Calculated properties

| Formula | Space group | Method | Modulus of elasticity in shear [GPa] | Young's modulus (Y) [GPa] |
|---|---|---|---|---|
| hexagonal TiRuSi | P-62m | PBEsol | 104 | 269 |
| monoclinic Zr2CN | C2/m | r2SCAN | 182 | 438 |
| Mg19Zn8N18 | P31m | r2SCAN | 75 | 189 |
| Y4Cr2NbSbO14 | C2/m | r2SCAN+U | 102 | 259 |
| orthorhombic Fe4RuSi5 | Pmma | PBEsol | 125 | 323 |
| triclinic (NO)(PF6) | P-1 | r2SCAN+rVV10 | 11 | 29 |
| trigonal CoNi2Be3 | P-3m1 | r2SCAN | 140 | 342 |
| monoclinic Cs6CdGeSb4 | P2_1/m | r2SCAN | 4 | 10 |
| trigonal InI3 | P-3 | r2SCAN | 8 | 21 |
| orthorhombic PaTcGe | Pnma | r2SCAN | 66 | 172 |
| triclinic NH4In8(PH4)I10 | P1 | r2SCAN+rVV10 | 5 | 14 |
| Sc4N3 | R-3m | r2SCAN | 65 | 169 |
| triclinic GaAl(H2S)BrCl5·H2O | P1 | r2SCAN+rVV10 | 4 | 11 |
| rhombohedral Sc2B2Se | R-3m | r2SCAN | 112 | 264 |
| orthorhombic Li2Mn(CO3)F2 | Pbam | r2SCAN | 37 | 94 |
| triclinic Tl2MgNiAl10F36 | P-1 | r2SCAN | 57 | 127 |
| rhombohedral Rb2Sn2O3 | R-3m | r2SCAN | 23 | 54 |
| orthorhombic Au2TlSb | Pmc2_1 | r2SCAN | 10 | 26 |
| HfSn3S6 | R3m | r2SCAN+rVV10 | 12 | 32 |
| RuAsSe | P21/c | r2SCAN+rVV10 | 99 | 243 |
| tetragonal NiPt2Se3 | P4_2/mbc | r2SCAN | 34 | 94 |
| orthorhombic Cu3Pd2PtO6 | Pmna | r2SCAN | 44 | 121 |
| Sc2AlSi2 | P4/mbm | PBEsol | 80 | 192 |
| hexagonal Sr2C12HF | P-6m2 | r2SCAN | 91 | 225 |
| YOF | C2/c | r2SCAN | 63 | 161 |
| tetragonal CaSc3Ge4Te4 | P4mm | r2SCAN+rVV10 | 32 | 81 |
| monoclinic ordered Cs2Te1.5S1.5 | P2_1/m | r2SCAN+rVV10 | 9 | 22 |
| hexagonal ordered Ba0.5Ca0.5Ag2 | P6/mmm | r2SCAN | 17 | 46 |
| monoclinic ordered ZrTe0.25S2.75 | Pm | r2SCAN+rVV10 | 26 | 64 |
| ThSi2-type YSi2 | I4_1/amd | PBEsol | 24 | 67 |
| Sc3TaB6 | Amm2 | r2SCAN | 191 | 433 |
| YBeSi | P63/mmc | PBEsol | 88 | 204 |